| Crystal | Symmetry | Case | Theory | Remark | Result |
|---|---|---|---|---|---|
| gas-phase dissociation InMeCl → InCl + CH3 | - | - | CCSD(T)//ωB97X-D3(BJ) | not checked against measurements | bond cleavage energy at 0 K 0.52 eV |
| an O vacancy near the interface of SiO2 on relaxed Si0.25Ge0.75(001) | - | 0.1 Å into the Si0.25Ge0.75 from interface 1, total charge 0, reaction: Si-Si + H2 → Si-H + H-Si | HSE06 + transition-state theory with a kT/h prefactor | one path at one site in one model; the reactants have a lower arrangement; not checked against measurements | log10 of the ZPE-corrected forward rate constant in s⁻¹ at 125 °C -6.4; log10 of the ZPE-corrected forward rate constant in s⁻¹ at 400 °C 1.7 |
| polar o-HfO₂ co-doped with cation-site Sc (12.5%) and anion-site F (6.25%) | - | stress-free, one Hf₂₈Sc₄O₆₀F₄ SQS, monodomain, 1 = long axis, 3 = polarization direction with fluorite as the nonpolar reference | PBEsol | not checked against measurements | stiffness coefficient C11 373 GPa; stiffness coefficient C22 377 GPa; stiffness coefficient C33 378 GPa; stiffness coefficient C23 126 GPa; stiffness coefficient C13 109 GPa; stiffness coefficient C12 143 GPa |
| CaCuBi | P6₃/mmc | after r2SCAN structural relaxation | r2SCAN+SOC + Boltzmann transport with a constant mean free path | not checked against measurements; without dispersion, so weakly bound layers or chains may lie too far apart; its Fermi surface is small, so slight doping could change this greatly; it has a gap, or nearly one, in some functional, so may be no metal | Δρ⊥/ρ0 (orbital, averaged over three axes, Bλ = 100 T·nm) 3.4 %; Δρ⊥/ρ0 (orbital, averaged over three axes, Bλ = 1000 T·nm) 170 %; three-axis-averaged longitudinal orbital magnetoresistance at Bλ = 100 T·nm 0.72 %; three-axis-averaged longitudinal orbital magnetoresistance at Bλ = 1000 T·nm 10 % |
| Y₅Ge₄ | Cmce | relaxed using the r2SCAN functional, b the shortest axis and a the longest | r2SCAN | - | ballistic-limit conductance per cross-sectional area, current crossing the (111) plane 0.251 ×10¹⁵ S/m² |
| amorphous InGaZnO_x (In/Ga/Zn molar ratio 1/3/2) | - | Ga atom (bonded to 4 O; 2.37 Å from the defect) at an O vacancy holding one H (charge -1; as H on metal; the missing O was bonded to 1 In, 1 Ga and 2 Zn; nearest metals Zn at 1.4 Å, Ga at 1.6 Å, Zn at 2.3 Å, In at 2.4 Å and Ga at 3.4 Å) | r2SCAN | not checked against measurements; a learned potential made the glass; it may ionize in a larger cell; metals trap two of the electrons, and in HSE06 such forms are almost never as stable as charge +1; without the cell's charged background, about 0.2 eV higher per unit of positive charge; with the core hole its sign may differ | Ga 1s binding energy shift in the initial-state approximation, relative to the Ga mean in the pristine film 0.19 eV; initial-state ΔBE(Ga 1s) vs. the same atom without the defect -0.08 eV |
| hydroxylated hexagonal La2O3(0001), with 10.0 OH per nm² | - | reaction O-H* + Ta(NtBu)(NEt2)3 → O-Ta(NtBu)(NEt2)2* + HNEt2 (first ligand exchange), 1.20 nm² cell | HSE06-D3(BJ)//r2SCAN+rVV10 | r2SCAN+rVV10 missed its lab check on barriers; crowded by its periodic images | activation barrier relative to the adsorbed state 0.36 eV; transition state energy with respect to the isolated reactants -1.54 eV; reverse barrier from the adsorbed products 0.16 eV |
| clean germanium (100) surface with buckled Ge-Ge dimers and p(2×2) periodicity | - | etch step CH3F(g) → CH3 (on 1 Ge) + F (on 1 Ge) (CH3F breaking its C-F bond), 1.28 nm^2 surface supercell | r2SCAN+rVV10 | not checked against measurements | activation barrier relative to the adsorbed state 0.49 eV; TS energy relative to separated reactants 0.06 eV; reverse activation energy 2.38 eV; overall activation energy, taken as the largest climb from any state to a later one 0.49 eV |